We ran rev-vdW-DF2 on Ge2 Sb1 Sc1 Se5 [P3m1] (remark: doubtful) and found that its me* is 0.58 mₑ. When titanium(IV) oxide (TiO2) [P3121] (ε = +1% along [0001], all other strain components zero) is calculated with WC, the me* is 1.14 mₑ. Measurements on unstrained TiO2 (anatase, I41/amd) find an electron mass of 1 m_e (approximate). When Br5 Cs3 Zn1 [I4/mcm] (biaxial ε∥ = -3%, (001) plane) is calculated with DFT-PBEsol, the me* is 0.37 mₑ. We ran DFT-PBE on beta-trisilicon tetranitride (biaxial ε∥ = -1.5%, (0001) plane) and found that its me* is 0.50 mₑ. Experiment gives Si3N4 (amorphous) an electron mass of 0.5 m_e (film, approximate value). We ran optB86b-vdW on Hf1 Li2 Se6 W1 [R3] and found that its me* is 0.81 mₑ. When Mg2 S1 Se1 [R3m] is calculated with DFT-PBEsol, the me* is 0.22 mₑ. When F1 N1 Os2 P2 [Pc] is calculated with DFT (LDA) (remark: doubtful: the gap is so narrow that the bands may be inverted), the me* is 0.95 mₑ. We ran DFT-PBEsol on O4 Si1 Sn1 [P2] (biaxial ε∥ = +1.6%, (010) plane) and found that its me* is 0.46 mₑ.